DFT results

Compound  Symmetry  Case  Theory  Remark  Result
cubic RuSi (ruthenium monosilicide)  Pm-3m  V_Ru–C complex, C adjacent to 2 Si and 3 Ru, E_f(vacancy) included, reference states: C(diamond) for the solute, pure Ru for the removed atom  r2SCAN+rVV10 on rescaled r2SCAN geometries  not checked against measurements  heat of solution without zero-point correction 4.62 eV
single interstitial Mo atom in a-W50Si20N30  -  relaxation started from the biggest holes in the network, averaged over sites  RPBE on r2SCAN geometries  not checked against measurements; a learned potential made the glass; the glass settled further at some sites  solution energy with bulk molybdenum as the reference state 0.45 eV
Si4O5N2 in the amorphous state  -  one CO2 molecule, most favorable site in one cell, center to nearest glass atom 2.7 Å before insertion, shortest contact after insertion 2.74 Å for C–O  r2SCAN+rVV10  not checked against measurements; a learned potential made the glass; for the intact gas, which may also react with the glass  solution energy (relative to the free gas, negative if bound) -0.46 eV; zero-point energy correction to the solution energy 0.04 eV
cubic Al3Sc (scandium trialuminide)  Pm-3m  V_Al–C complex, C coordinated by 3 Al and 2 Sc, vacancy formation energy included, C referenced to diamond and removed Al to elemental Al  PBEsol on rescaled r2SCAN geometries  not checked against measurements  heat of solution without zero-point correction 2.59 eV
cubic TaC (tantalum monocarbide)  Fm-3m  Ta-site Zn (ZnTa), rich conditions defined by equilibrium with the elemental solids or by vacancy formation energies falling to zero, other intermetallic or compound phases disregarded  RPBE on r2SCAN geometries  not checked against measurements  dissolution energy of Zn from bulk Zn (Ta-rich) 2.62 eV; dissolution energy of Zn from bulk Zn (C-rich) 2.20 eV
organosilicate glass (SiCOH) with two methyl groups to three Si (modelled as Si27C18O45H54)  -  one CO molecule, at one cell's lowest site, centred 2.51 Å from the nearest atom of the undisturbed glass, closest contact O to H 2.55 Å  r2SCAN+rVV10  not checked against measurements; the glass is a bond-switching model  solution energy (relative to the free gas, negative if bound) -0.20 eV; zero-point energy correction to the solution energy 0.03 eV
a-SiCN:H with 21 at.% H (modeled as Si46N32C26H28)  -  one Xe atom, most favorable site in one cell, center to nearest glass atom 2.35 Å before insertion, shortest contact after insertion 2.47 Å for Xe–H  PBE0-D3(BJ) on r2SCAN+rVV10 geometries  not checked against measurements; the glass is a bond-switching model; bonds of the glass change; counted from a lower form of the glass  solution energy (relative to the free gas, negative if bound) -0.35 eV
an extra In atom in amorphous Si3N4  -  charge +1, Fermi level at mid-gap, mean over cells' lowest sites  HSE06 on r2SCAN geometries  not checked against measurements; a learned potential made the glass; the guest binds to a flaw of the glass in some cells; the glass settled further in some cells  insertion energy relative to an isolated In atom -0.91 eV
B- and P-doped silica glass with B:P:Si = 3:2:14 (simulated as Si28B6P4O75)  -  one CH4 molecule, most favorable site in one cell, center to nearest glass atom 2.97 Å before insertion, shortest contact after insertion 2.52 Å for H–O  rev-vdW-DF2 on r2SCAN+rVV10 geometries  not checked against measurements; the glass is a bond-switching model  solution energy (relative to the free gas, negative if bound) -0.22 eV
amorphous SiO2  -  one H2O molecule, at one cell's lowest site, centred 2.75 Å from the nearest atom of the undisturbed glass, closest contact H to O 1.89 Å  r2SCAN on r2SCAN+rVV10 geometries  not checked against measurements; a learned potential made the glass  solution energy (relative to the free gas, negative if bound) -0.29 eV
an extra Sb atom in amorphous Al2O3  -  charge 0, mean over cells' lowest sites  r2SCAN+rVV10 on r2SCAN geometries  not checked against measurements; a learned potential made the glass  solution energy with bulk antimony as the reference state 3.14 eV; insertion energy relative to an isolated Sb atom 0.35 eV
NiAl  Pm-3m  Zr on Ni's site, rich limits set by the pure elements or spontaneous vacancies, ignoring other compounds  optB86b-vdW on r2SCAN geometries  not checked against measurements  dissolution energy of Zr from bulk Zr (Ni-rich) 2.81 eV; dissolution energy of Zr from bulk Zr (Al-rich) 1.75 eV
single interstitial Bi atom in a-Al2O3  -  charge state 0, averaged over the lowest-energy site in each cell  r²SCAN  not checked against measurements; a learned potential made the glass  solution energy with bulk bismuth as the reference state 3.63 eV; insertion energy relative to an isolated Bi atom 1.35 eV
tetragonal TiAlN2  I41/amd  V_Al–O complex, O next to 2 Al and 3 Ti and 1 N, host N displaced off the lattice sites, including the vacancy's formation, O taken from O2 gas, removed Al referred to the pure element  PBEsol on rescaled r2SCAN geometries  not checked against measurements; a site further from the vacancy may bind it more  heat of solution without zero-point correction 2.18 eV; heat of solution with the ZPE correction calculated in r2SCAN 2.22 eV
an extra Ru atom in amorphous TiSi  -  relaxed from the largest voids, mean over sites  RPBE on r2SCAN geometries  not checked against measurements; a learned potential made the glass  solution energy with bulk ruthenium as the reference state -1.03 eV
single Ru interstitial in H-free a-SiOC containing 9% C  -  charge +2, Fermi level at the gap centre, ⟨lowest-energy site⟩ averaged over the simulation cells  r2SCAN+rVV10 on r2SCAN geometries  not checked against measurements; the glass is a bond-switching model  solution energy with bulk ruthenium as the reference state 5.99 eV; insertion energy relative to an isolated Ru atom -0.68 eV